Computed values

At the AFQMC level, CaMgS₂ (space group P4/mmm, No. 123) shows an E_coh per atom of 4.362 eV/atom.
At the hybrid DFT (HSE06) level, SrIrSi (space group P4/nmm, No. 129) shows a bulk elastic modulus of 43 GPa.
According to PBEsol+DMFT, FeCoB (space group Ima2) has a maximum long-time d-shell magnetic moment in the paramagnetic phase of 1.326 μB, a largest unscreened (instantaneous) d-shell local moment of 2.107 μB and a quasiparticle mass renormalization of 2.398.
At the hybrid DFT (HSE06) level, Sc2ZnAl (space group P4/mmm) (+2% biaxial strain in the (110) plane) shows a calculated bandgap energy of 0.00 eV.